crystal; system; functional; remark; result
α-quartz SiO2; C_Si–Cu_i center, charge +2, C1 symmetry, local vibrational mode: the 2nd highest of 2; PBEsol at r²SCAN's lattice; its lab check passed, but had no case like this; harmonic wavenumber ν̃ 1441 1/cm
H-containing amorphous SiOCN (11 at.% H, simulated as Si40O40N18C10H14); reaction Si-O + NH3 → Si-NH2 + H-O of one molecule with one Si-O bond, at one 1.68 Å bond picked for a low transition state, with the attacked Si bonded to 2 O, 1 N and 1 C, and the leaving O to 2 Si at an angle of 153° to the bond; rev-vdW-DF2 on r²SCAN+rVV10 geometries; "the same calculation in r2SCAN+rVV10 missed its lab check on reaction energies; the glass is a bond-switching model"; energy of the product minus that of the free molecule plus the empty glass -0.02 eV